According to HSE06@PBE, a free-standing 2D crystal of MoSe2 (molybdenum diselenide) (both in-plane lattice constants changed by +1%) has a calculated smallest direct gap of 1.781 eV.